Calculations on LiAsTe2 (Fd-3m) with r²SCAN yield an electron effective mass of 0.22 m0. Calculations on BiThO₆I (Pc) with r²SCAN yield a clamped-ion dielectric permittivity ε(∞) of 5.21. With r2SCAN, of the electrons alone, we obtain for K₂NaGaP₂ (potassium sodium gallium phosphide) (Ibam) an optical index n of 2.402. With at 0 K, r2SCAN, we obtain for mercuric sulfate (HgSO₄) (Pmn2₁) a max. clamped EO coefficient r_ij of 5.88 pm/V, a constant-strain EO figure of merit n³r in the most favorable direction of 45.1 pm/V and a maximum ratio of clamped n³r to the dielectric constant in the field direction of 3.93 pm/V.